Computed values

Zn2SSe (space group P3m1), (11-20) surface, 3.9 Å film
functional: PBEsol
CBM depth below vacuum: 3.19 eV